Computed values

Crystal & Symmetry & Functional & Volume per atom [A^3/atom] \\
\hline
Nb$_{3}$TiN$_{3}$ & Immm & r²SCAN & 11.6 \\
PdInF6 & P-1 & r²SCAN & 13.6 \\
La3Cu4Al4 & I-43m & r²SCAN & 20.4 \\
Hf$_{3}$WCo$_{2}$Ge$_{3}$ & Amm2 & r²SCAN & 15.6 \\